TlTmTe2(01-12) slab (space group R-3m), outermost layer Te, subsurface TlTm, from the bulk band edges by HSE06 (remark: 4f levels left out) → ionization energy 4.85 eV
LiNbO3-type magnesium metastannate, Vac(Mg) center by HSE06 → double acceptor level (−/2−) above E_v 1.64 eV, double acceptor level (−/2−) below E_c 2.50 eV